Computed values

LAK ΔSCF on r²SCAN geometries gives an O atom (neighbours In at 2.10 Å (which has 6 O), In at 2.13 Å (6 O), In at 2.18 Å (5 O), In at 2.39 Å (4 O); 3.07 Å from the defect) at an O vacancy (charge 0; the missing O was bonded to 4 In; nearest metals In at 1.9 Å, In at 2.2 Å, In at 2.3 Å, In at 2.7 Å and In at 3.9 Å) in amorphous In-Ga-Zn-O (In:Ga:Zn = 4:1:1) (remark: not checked against measurements; a learned potential made the glass) a ΔEB(O 1s) with respect to the pristine-film O average of -0.50 eV.